Simulation summary

| Formula | Space group | System | Functional | Result |
|---|---|---|---|---|
| alpha-quartz SiO2 | P3221 | vacancy of Si next to interstitial H | PBE0 | transition level above valence band (+1/0) 2.74 eV |
| Ba<sub>13</sub>Sn<sub>8</sub>Si<sub>6</sub>As<sub>22</sub> | I-42m | barium vacancy, Wyckoff position 16j (0.13, 0.37, 0.58) | r2SCAN+rVV10 with HSE06 band edges | transition level above valence band (0/-1) 0.03 eV; transition level below conduction band (0/-1) 1.15 eV; transition level above valence band (-1/-2) 0.11 eV; transition level below conduction band (-1/-2) 1.07 eV |